DFT results

With GGA-PBEsol, we obtain for Zr4CN3 (Cmmm) a density of electronic states g(E) within roughly 0.2 eV on either side of the Fermi level of 0.281 states/eV per atom, a G_H of 170.1 GPa, a VRH Young's modulus of 419.1 GPa, a polycrystalline Poisson's ratio ν (Hill average) of 0.232, a polycrystalline longitudinal elastic wave velocity v_l of 8.211 km s⁻¹ and an isotropic aggregate V_S of 4.851 km s⁻¹.
Calculations on In2Se2BrI (Cm) with LDA (remark: doubtful: it relaxed to a cell whose proportions differ from the given one's by over 8%) yield a CBM effective mass of 0.16 m₀.